Calculated properties

the reaction Rh(CH2CHCH2)(CO)2* → Rh(CO)2* + CH2CHCH2* on Al/Rh-terminated RhAl(110) precovered with 2.0 CH3CH(CH2)CH3 per nm², 1.01 nm² cell by harmonic transition-state theory on RPBE//rev-vdW-DF2 (remark: the layer rearranges into a higher form than its reference, and a lower one may exist; may be too fast, as any rise to the separated fragments isn't counted) => log10 of the forward rate constant in s⁻¹ at 200 °C 7.9, log10 of the forward rate constant in s⁻¹ at 300 °C 8.9, log10 of the forward rate constant in s⁻¹ at 400 °C 9.6, log10 of the reactive sticking coefficient at 300 °C, neglecting site blocking by the layer -3.7
reaction Ti(CH3)Cl3* + Al* → Ti(CH3)Cl2* + AlCl* on Al-terminated γ-TiAl(110) precovered with 17.5 Al per nm², slab area 1.37 × 10⁻¹⁴ cm² per cell by harmonic transition-state theory on RPBE//rev-vdW-DF2 (remark: only an estimate, as no saddle converged; may be too fast, as any rise to the separated fragments isn't counted) => log10 of the forward rate coefficient in s⁻¹ per surface site at 200 °C, for unit coverages of the reactants 13.0, log10 of the forward rate coefficient in s⁻¹ per surface site at 300 °C, for unit coverages of the reactants 12.9, log10 of the forward rate coefficient in s⁻¹ per surface site at 400 °C, for unit coverages of the reactants 12.8
reaction Mo(CH2CHCH2)Cp(CO)2* → Mo(CH2CHCH2)(CO)2* + (Cp)* on Mo(321) precovered with 10.8 O per nm², slab area 1.67 × 10⁻¹⁴ cm² per cell by harmonic transition-state theory on rev-vdW-DF2 (remark: this method missed its lab check on clean surfaces' barriers; an adsorbed state may be short-lived; it may split as it lands; the barrier may be far too high, as the path may not begin at the reactant's lowest pose; the layer rearranges into a higher form than its reference, and a lower one may exist; the path may rise further; only an estimate, as no saddle converged; may be too fast, as any rise to the separated fragments isn't counted) => log10 of the forward rate constant in s⁻¹ at 200 °C -0.9, log10 of the forward rate constant in s⁻¹ at 300 °C 0.7, log10 of the forward rate constant in s⁻¹ at 400 °C 1.9
the reaction CH2CHCH(CH2)O* + O* → CH2CCH(CH2)O* + OH* on Ir(100) by harmonic transition-state theory on rev-vdW-DF2 (remark: this method missed its lab check on barriers) => log10 of the forward rate coefficient in s⁻¹ per surface site at 200 °C, for unit coverages of the reactants 2.3, log10 of the forward rate coefficient in s⁻¹ per surface site at 300 °C, for unit coverages of the reactants 4.2, log10 of the forward rate coefficient in s⁻¹ per surface site at 400 °C, for unit coverages of the reactants 5.5, lg(k_rev/s⁻¹) at 300 °C, site-normalised, unit coverages 2.8
reaction Hf(CH3O)(MeCp)2(CH3)(NH3)* → Hf(CH3O)(MeCp)2(CH3)* + NH3* on Hf/N-terminated HfN(100) by harmonic transition-state theory on optB88-vdW//rev-vdW-DF2 (remark: the same calculation in rev-vdW-DF2 missed its lab check on barriers; the barrier may be far too high, as the path may not begin at the reactant's lowest pose; only an estimate, as no saddle converged) => log10 of the forward rate constant in s⁻¹ at 200 °C 0.3, log10 of the forward rate constant in s⁻¹ at 300 °C 2.7, log10 of the forward rate constant in s⁻¹ at 400 °C 4.3, lg(k_rev/s⁻¹) at 300 °C, site-normalised, unit coverages 1.4
reaction AlCpI2* → AlCpI* + I* on Al/Cu-terminated θ-CuAl2(101) by harmonic transition-state theory on r2SCAN+rVV10//rev-vdW-DF2 (remark: the same calculation in rev-vdW-DF2 missed its lab check on barriers) => log10 of the forward rate constant in s⁻¹ at 200 °C 12.5, log10 of the forward rate constant in s⁻¹ at 300 °C 12.6, log10 of the forward rate constant in s⁻¹ at 400 °C 12.6, log10 γ at 300 °C, γ = reaction probability per gas-surface collision 0.0
the reaction RuCl2(CO)3* + AlCl3* → RuCl(CO)3* + AlCl4* on Al/Ru-terminated RuAl(110) by harmonic transition-state theory on optB88-vdW//rev-vdW-DF2 (remark: the same calculation in rev-vdW-DF2 missed its lab check on barriers; a much lower path may exist) => log10 of the forward rate coefficient in s⁻¹ per surface site at 200 °C, for unit coverages of the reactants -2.7, log10 of the forward rate coefficient in s⁻¹ per surface site at 300 °C, for unit coverages of the reactants 0.0, log10 of the forward rate coefficient in s⁻¹ per surface site at 400 °C, for unit coverages of the reactants 1.9, lg(k_rev/s⁻¹) at 300 °C, site-normalised, unit coverages -1.3
the reaction SiHCl2* → SiCl2* + H* on Si-terminated HfSi(210) (axes b < c < a) by harmonic transition-state theory on rev-vdW-DF2 (remark: this method missed its lab check on barriers) => log10 of the forward rate constant in s⁻¹ at 200 °C 7.2, log10 of the forward rate constant in s⁻¹ at 300 °C 8.3, log10 of the forward rate constant in s⁻¹ at 400 °C 9.0, lg(k_rev/s⁻¹) at 300 °C, site-normalised, unit coverages 9.4
Al–CH3 bond cleavage in Al(acac)(CH3)2* giving Al(acac)(CH3)* + CH3* on Pt(111), acac: acetylacetonate by harmonic transition-state theory on RPBE//rev-vdW-DF2 (remark: a bond is so stretched that an adsorbate may be little more than its pieces; the reactant is unbound in this method, so this means little) => log10 of the forward rate constant in s⁻¹ at 200 °C 11.8, log10 of the forward rate constant in s⁻¹ at 300 °C 12.2, log10 of the forward rate constant in s⁻¹ at 400 °C 12.4
surface dissociation step SiHI3* + * → SiHI2* + I* on Co/Si-terminated CoSi2(110) by harmonic transition-state theory on optB88-vdW//rev-vdW-DF2 (remark: the same calculation in rev-vdW-DF2 missed its lab check on barriers; an earlier saddle may be higher; it probably has a faster way to split; no saddle, and the path may rise further) => log10 of the forward rate constant in s⁻¹ at 200 °C 10.6, log10 of the forward rate constant in s⁻¹ at 300 °C 11.0, log10 of the forward rate constant in s⁻¹ at 400 °C 11.2, lg(k_rev/s⁻¹) at 300 °C, site-normalised, unit coverages -0.2, log10 γ at 300 °C, γ = reaction probability per gas-surface collision 0.0
Rh(CH2CHCH2)(CO)2* dissociation into Rh(CO)2* and CH2CHCH2* on Rh(211) with 7.5 preadsorbed NH per nm², slab area 1.07 × 10⁻¹⁴ cm² per cell by harmonic transition-state theory on rev-vdW-DF2 (remark: this method missed its lab check on clean surfaces' barriers; the layer rearranges into a higher form than its reference, and a lower one may exist; may be too fast, as any rise to the separated fragments isn't counted) => log10 of the forward rate constant in s⁻¹ at 200 °C 8.5, log10 of the forward rate constant in s⁻¹ at 300 °C 9.4, log10 of the forward rate constant in s⁻¹ at 400 °C 10.0, log10 of the reactive sticking coefficient at 300 °C, neglecting site blocking by the layer 0.0
the reaction Ti(CH3CH(CH3)O)4* → Ti(CH3CH(CH3)O)3(CH3C(CH3)O)* + H* on Si-terminated C54-TiSi2(111) precovered with 8.8 Si per nm², 1.82 nm² cell by harmonic transition-state theory on RPBE//rev-vdW-DF2 (remark: the barrier may be too high, as the path starts above the reactants' lowest state; the search may have missed a lower arrangement of the layer; may be too fast, as any rise to the separated fragments isn't counted; the reactant is unbound in this method, so this means little) => log10 of the forward rate constant in s⁻¹ at 200 °C -3.4, log10 of the forward rate constant in s⁻¹ at 300 °C -0.5, log10 of the forward rate constant in s⁻¹ at 400 °C 1.5